Within LAK on r2SCAN geometries, an O atom (neighbours Ga at 1.85 Å (which has 4 O), Zn at 1.90 Å (4 O), Zn at 1.92 Å (3 O); 2.45 Å from the defect) at interstitial H (charge 0; as H on metal; nearest metals Zn at 1.6 Å, Zn at 1.7 Å, Zn at 2.6 Å, Zn at 2.7 Å and Ga at 3.3 Å) in non-crystalline Ga-Zn oxide of metal composition Ga:Zn = 1:5 (remark: a learned potential made the glass; the structure isn't a minimum in HSE06; this form is never the stable one in HSE06) is found to have a s-orbital spin population in the atom's PAW sphere of 0.002 electrons and an atomic p spin population (PAW sphere) of 0.068 electrons.

Bis(cyclopentadienyl)cobalt adsorbed on a full inhibitor layer of butanethiol (bound by BuSH → C4H9S* + ½ H2; 6.1 per nm²), less one molecule per cell, on Cu (111), bare (supercell area of 1.48 nm²) was studied in optB88-vdW//r2SCAN+rVV10 (remark: not checked against measurements), where its energy change on adsorption of the intact molecule (negative if bound) equals -0.70 eV.

An N atom (in C8H24N4Ta; bonded to 2 C and Ta; N-C 1.45 to 1.46 Å, N-Ta 2.01 Å) of reacted Ta(NMe2)5 (split into C8H24N4Ta (on Al and Ru), C2H5N (on Al and Ru) and H (on Ru)) on clean RuAl(110) (coverage = 1.00/nm2) was studied in r2SCAN+rVV10 (remark: other products may be lower), where its vertical distance above the highest heavy atom of the adsorbate-free surface equals 3.3 Å.

detachment of CF3C(O)CC(CF3)O from the Ir adatom of Ir(CF3C(O)CC(CF3)O)* on Ir(111), with CF3C(O)CC(CF3)O remaining on the surface was studied in r2SCAN+rVV10//rev-vdW-DF2 (remark: this method puts whole depositions too far uphill), where its reaction energy with each species adsorbed separately equals 0.48 eV.

Within transition-state theory on PBE0-D3(BJ), the gas-phase reaction Ge(OMe)4 → GeH(OMe)3 + HCHO (remark: not checked against measurements) is found to have a log10 of the first-order rate coefficient at the high-pressure limit, in s⁻¹, at 200 °C of -15.7, a log10 of the first-order rate coefficient at the high-pressure limit, in s⁻¹, at 300 °C of -10.5 and a log10 of the first-order rate coefficient at the high-pressure limit, in s⁻¹, at 400 °C of -6.9.

The reaction Si-O + H2 → Si-H + H-O of one molecule with one Si-O bond in BPSG (Si28B6P4O75 model, Si:B:P = 14:3:2) (representative scissile bond of 1.62 Å, attacked Si center 4-fold coordinated by O, departing O 2-fold by Si with a bond angle of 136°) was studied in rev-vdW-DF2 on r2SCAN+rVV10 geometries (remark: the same calculation in r2SCAN+rVV10 missed its lab check on reaction energies; the glass is a bond-switching model), where its reaction energy relative to the gas-phase molecule and the pristine glass (negative = exothermic) equals 1.17 eV.

the isolated neutral Tc–Sb diatomic system (different orbitals for different spins, lowest state found) was studied in scalar-relativistic r2SCAN, where its ⟨S²⟩ at 2.4 Å equals 6.48.

Within r2SCAN+rVV10, wz-AlN with a cation-site La concentration of 8.33% ((0001) film, equibiaxial strain 0%, one SQS realization, cell contents Al44La4N48) is found to have a mean Al charge state from Bader partitioning, positive for electron loss of 2.49 e, a mean La charge state from Bader partitioning, positive for electron loss of 1.81 e and a mean N charge state from Bader partitioning, positive for electron loss of -2.43 e.

W [Im-3m] (in shear on (123) along [-1-11], other stresses relaxed) was studied in r2SCAN (remark: not checked against measurements), where its engineering shear strain at peak shear stress equals 17.5 %.

Within PBEsol, the rutile modification of TiO2 ((110) film strained 25% of the way to the lattice of IrO2, space group Cmm2, the ideal rutile cell's axes a ≤ b) (remark: not checked against measurements; functionals disagree on whether it's polar; undoped rutile TiO2 comes out much too soft) is found to have a site-averaged Ti polar displacement δ_a of 0.000 Å, a b component of the average Ti polar displacement of 0.000 Å and a c component of the average Ti polar displacement of 0.088 Å.

Within binary-encounter-Bethe (BEB) theory on Hartree-Fock orbitals with an ωB97M-V threshold, gaseous SbH2Et (name: ethyldihydridoantimony) (remark: not checked against measurements) is found to have a total ionisation cross section σ_ion for 10 eV electrons of 0.267 Å², a total ionisation cross section σ_ion for 12 eV electrons of 0.865 Å², a total ionisation cross section σ_ion for 15 eV electrons of 2.31 Å², a total ionisation cross section σ_ion for 20 eV electrons of 4.95 Å², a total ionisation cross section σ_ion for 30 eV electrons of 8.47 Å² and a total ionisation cross section σ_ion for 50 eV electrons of 10.8 Å².

The P_N–N_i complex in alpha-gallium nitride (net charge -1 e) was studied in r2SCAN (remark: such values missed their lab check, which had only other elements), where its initial-state Ga 2p core-level binding energy shift relative to the pristine crystal for an atom 2.0 Å from the defect center equals -0.51 eV, its initial-state Ga 2p core-level binding energy shift relative to the pristine crystal for an atom 2.2 Å from the defect center equals -0.55 eV, its initial-state Ga 2p core-level binding energy shift relative to the pristine crystal for an atom 2.5 Å from the defect center equals -0.41 eV, its initial-state Ga 2p core-level binding energy shift relative to the pristine crystal for an atom 2.6 Å from the defect center equals -0.64 eV, its initial-state Ga 2p core-level binding energy shift relative to the pristine crystal for an atom 2.7 Å from the defect center equals -0.36 eV and its initial-state Ga 2p core-level binding energy shift relative to the pristine crystal for an atom 3.4 Å from the defect center equals -0.28 eV.

gaseous NH2Br (name: bromoamine) was studied in ωB97M-V//ωB97X-D3(BJ) (remark: not checked against measurements), where its adiabatic ionisation potential (AIP) equals 9.32 eV, its AEA (anion consists of loosely bound fragments) equals 1.53 eV and its anion VDE (anion is a weakly bound complex of fragments) equals 3.67 eV.

A periodically ordered alloy containing 1 C_Ga per 8 Ga lattice sites in gallium arsenide [F-43m] (charge-neutral Ga7CAs8 cell with F-43m symmetry, under [111] uniaxial tensile stress, remaining stresses zero) was studied in RPBE (remark: not checked against measurements; the functionals may not fail in the same way; earlier instabilities weren't tested; the crystal gives way abruptly), where its ideal tensile strength (first maximum of the true stress) equals 4.63 GPa and its nominal tensile strain at the stress maximum equals 8.1 %.

an isolated slab with 4 metal-atom layers built from bulk ferroelectric Pca21 Hf0.5Zr0.5O2 in the (001) orientation (c is the polar axis, cation planes alternate between Hf and Zr, top and bottom surfaces each gain 2 H2O per cell (26 Å²), face names follow the as-cut polarization) was studied in r2SCAN on r2SCAN+rVV10 geometries (remark: not checked against measurements; the film left that phase as it relaxed, and what it became depends on the search; sensitive to the arrangement of H), where its ΔE_vac (P+ surface minus P− surface) equals 0.01 eV.

Within HSE06, V_O + N near the interface of a-Al2O3 on a-InGa3Zn2O8 (in the amorphous Al2O3, 1.2 Å away from interface 1) (remark: one site in one model) is found to have a net magnetic moment (spin only) in charge state +3 of 2 Bohr magnetons, a shortest bond length of the N atom, to O, charge state +3 of 1.242 Å, an IAO charge of the N atom, charge state +3 of -0.12 e and a Hirshfeld spin moment of the N atom carrying the most spin, charge state +3 of 1.16 Bohr magnetons.

Within rev-vdW-DF2, the decomposition of SiHCl3* into SiCl3* and H* over Si/Ti-terminated TiSi2(131) in the C54 phase (lattice constants ordered a < b < c) (remark: this method missed its lab check; further bonds break past the saddle) is found to have an activation barrier relative to the adsorbed reactant of 0.16 eV and an apparent activation energy relative to the gas-phase reactant of -0.82 eV.

Within r2SCAN, an In atom (bonded to 5 O; 3.58 Å from the defect) at interstitial H (charge -1; as H on metal; nearest metals In at 1.9 Å, In at 1.9 Å, Zn at 3.5 Å, Zn at 3.5 Å and In at 3.6 Å) in amorphous In-Ga-Zn oxide (In:Ga:Zn = 4:2:3) (remark: not checked against measurements; a learned potential made the glass; usually not the lowest form at this charge; includes a lasting rearrangement of the glass; without the cell's charged background, about 0.2 eV higher per unit of positive charge; with the core hole its sign may differ) is found to have an initial-state ΔBE(In 1s) vs. the In mean in the defect-free film of -0.39 eV and an initial-state In 1s core-level binding energy shift relative to the same atom in the defect-free structure of -0.04 eV.

the aqueous cleavage of the Si-N bond of Si(NH2)2(OH)-NHSiH3 (a cluster model of silicon nitride) by F⁻ (3 further explicit waters, etchant at 1 mol/L, an alternative to the lowest path found, associative path) was studied in PBE0-D3(BJ)/SMD//B3LYP-D4 (remark: this method missed its lab check; ωB97M-V's Si-N barriers are far below those from measured etch rates), where its ΔG‡ at 25 °C (maximum rise in G from the reactants or any prior minimum) equals 70.2 kJ/mol.

Co_In in bixbyite indium(III) oxide [Ia-3] (charge 0, spin 2, on the In site with 6 O at a mean 2.18 Å, about S6 symmetry, nucleus: O with 1 Co at 2.06 Å and 3 In at 2.16 to 2.23 Å, 2.06 Å from the atom with the most spin, mean of 6 alike) was studied in DD-PBE0 on HSE06 geometries (remark: the sign means little, as η is near 1), where its quadrupolar coupling constant χ of oxygen-17 equals 1.67 MHz.

Within RPBE//rev-vdW-DF2, CH3CH adsorbed on CsCl-type RuSi(110) with Ru/Si termination (remark: the same calculation in rev-vdW-DF2 missed its lab check) is found to have a formation energy w.r.t. CH4(g) + H2(g) of 2.68 eV.

Within scalar-relativistic LDA, the isolated neutral As–Ir diatomic system (vs. E_cm, classical scattering on the repulsive part of V(r), lowest state found) (remark: not checked against measurements) is found to have a momentum-transfer cross section at 100 eV of 4.59 Å², a momentum-transfer cross section at 300 eV of 3.06 Å², a momentum-transfer cross section at 1000 eV of 1.74 Å² and a momentum-transfer cross section at 3000 eV of 0.973 Å².

gaseous AlCpCl (name: chloro(cyclopentadienyl)aluminium) was studied in ωB97M-V without VV10//ωB97X-D3(BJ) (remark: not checked against measurements), where its isotropic static electronic polarizability equals 14.6 Å^3.

Within ωB97M-V//r2SCAN+rVV10, HCl adsorbed on bare Si(111), with adatoms and rest atoms (2×2) (coverage 0.65 per nm², intact) (remark: the same calculation in r2SCAN+rVV10 missed its lab check; at best metastable, as a reacted form is lower in r2SCAN+rVV10) is found to have an adsorption energy E_ads (negative = exothermic) of -0.26 eV.